{"formula": "CaSbF5", "sg": "Cc", "xc": "DFT (r2SCAN)", "computed E_g (direct) [eV]": 5.19, "computed SOC-corrected band gap [eV]": 5.13}
{"formula": "Pt3AgGa2", "sg": "P4/mmm", "xc": "DFT (r2SCAN)", "g(E_F) [per eV per atom]": 0.32}
{"formula": "ZrNb3Rh6", "sg": "P21/m", "xc": "DFT (r2SCAN)", "mean Zr Bader volume [Å3]": 12.5, "mean Nb Bader volume [Å3]": 13.2, "mean Rh Bader volume [Å3]": 17.2}
{"formula": "CsMn2SnCl8", "sg": "P-3", "xc": "r2SCAN+U+rVV10", "absolute value of the spin moment μ_S at the Mn site (SOC included) [Bohr magnetons]": 4.23, "absolute value of the spin moment μ_S at the Sn site (SOC included) [Bohr magnetons]": 0.23, "net spin magnetisation including spin-orbit coupling [μB per formula unit]": 9.00}